{"compound": "SrRu2GeAs", "space_group": "I4mm", "system": "(100) surface, 4.2 Å film", "method": "HSE06 hybrid DFT", "electronic density of states near the Fermi level (within about 0.2 eV) [states/eV per atom]": 0.720}
{"compound": "Pt4Sn3GeSe4", "space_group": "P1", "method": "r2SCAN0", "theoretical band gap [eV]": 1.53}
{"compound": "Au4In2Sb", "space_group": "P21/m", "method": "r2SCAN meta-GGA", "unit cell dimension a [angstrom]": 6.492, "cell length b [angstrom]": 5.596, "c-axis lattice parameter [angstrom]": 8.715}
{"compound": "ScZrP2", "space_group": "R-3m", "system": "Ti substituting for Zr, 1 in 7", "method": "r2SCAN+SOC", "remark": "doubtful: it includes the strain energy of another functional's geometry", "substitutional energy [eV]": 0.84}
{"compound": "Ti5In11", "space_group": "P4mm", "system": "germanium at the indium position (Ge(In)) (site 6 of 7), 1 out of 22", "method": "DFT (PBEsol)", "substitutional energy [eV]": -0.12}
{"compound": "Fe4PdNi5", "space_group": "Pmmm", "system": "(110) surface, 8.2 Å film", "method": "DFT (PBEsol)", "electronic density of states near the Fermi level (within about 0.2 eV) [states/eV per atom]": 0.971, "near-EF spin polarization [%]": -59.77, "maximum spin magnetic moment on a single atom [μB]": 2.915}
{"compound": "Rh2NiInC", "space_group": "P4/mmm", "system": "neutral missing indium atom (v(In)), 30-atom host supercell", "method": "r2SCAN+rVV10", "electronic density of states near the Fermi level (within about 0.4 eV) [states/eV per atom]": 0.449}
{"compound": "β-diniobium carbide", "space_group": "P-31m", "system": "bismuth at the niobium position (Bi(Nb)), 1 out of 18", "method": "DFT-LDA", "electronic density of states near the Fermi level (within about 0.4 eV) [states/eV per atom]": 0.501}
{"compound": "Ti2CF2", "system": "neutral missing carbon atom (v(C)) in a sheet, 45-atom host supercell", "method": "PBEsol+DMFT", "maximum dynamically screened moment of a d shell in the paramagnetic state [μB]": 0.238, "maximum equal-time d-shell moment [μB]": 1.526}
{"compound": "aluminum vanadate (AlVO4)", "space_group": "P2/c", "system": "neutral lithium interstitial defect (Li(i)), 24-atom host supercell", "method": "HSE06 hybrid DFT", "theoretical maximum gap around the Fermi energy [eV]": 2.020, "theoretical energy gap between occupied and unoccupied states [eV]": 2.020, "total spin moment per cell [μB]": 1, "maximum spin magnetic moment on a single atom [μB]": 0.826}
{"compound": "ZrIBr2", "space_group": "Cmcm", "method": "vdW-DF2", "volume per atom [Å3/atom]": 36.4}
{"compound": "V5Cr (10-10) surface", "space_group": "P63/mmc", "system": "8.5 Å slab", "method": "r2SCAN meta-GGA", "mean nearest-neighbour (NN) spacing [angstrom]": 2.434, "z_max − z_min of the slab's atomic positions [angstrom]": 7.317, "minimum distance between any two atoms [angstrom]": 2.261}
{"compound": "RbSrCl3", "space_group": "Pnma", "system": "(001) surface, 15.2 Å film", "method": "HSE06 hybrid DFT", "theoretical band gap [eV]": 6.00}
{"compound": "Al2CO", "space_group": "I-42d", "system": "neutral H interstitial, 32-atom cell", "method": "r2SCAN meta-GGA", "remark": "doubtful", "total spin moment per cell [μB]": 0.258, "maximum spin magnetic moment on a single atom [μB]": 0.005}
{"compound": "MoInO4", "space_group": "I41md", "method": "r2SCAN meta-GGA", "net magnetic moment μ [μB/atom]": 0.17}
{"compound": "Au2Ag7", "space_group": "P-62m", "method": "DFT (PBEsol)", "formation enthalpy [eV atom⁻¹]": -0.01}
{"compound": "Na2CdSiSe4", "space_group": "I-42m", "method": "DFT (PBEsol)", "volume per atom [Å3/atom]": 23.2}
{"compound": "CaAlSiH (11-20) surface", "space_group": "P3m1", "system": "4.1 Å slab", "method": "TASK", "IP [eV]": 3.86}
{"compound": "Y4ZnSe3", "space_group": "I4/mmm", "method": "DFT-LDA", "electronic density of states near the Fermi level (within about 0.4 eV) [states/eV per atom]": 0.521}
{"compound": "Zr2V3Pt (10-10) surface", "space_group": "P63/mmc", "system": "13.2 Å slab", "method": "vdW-DF3-opt1", "theoretical band gap [eV]": 0.00}
{"compound": "GaAlSe3", "space_group": "Cc", "method": "HSE06 hybrid DFT", "orientationally averaged effective hole mass (harmonic average) [m_e]": 0.564}
{"compound": "Fe2Pt2PdNi (0 1 0) surface", "space_group": "Cm", "system": "7.6 Å slab", "method": "HSE06 hybrid DFT", "WF [eV]": 4.62}
{"compound": "PdPt3S4", "space_group": "P42/m", "system": "neutral Pd-on-S antisite, 32-atom cell, from the pure elements", "method": "N12", "ΔEf [eV]": 2.72}
{"compound": "CaAl2Si2-type BaMg2As2 (11-20) surface", "space_group": "P-3m1", "system": "13.4 Å slab", "method": "HSE12s+SOC", "remark": "doubtful: it includes the strain energy of another functional's geometry", "surface energy per unit area [J/m^2]": 0.72}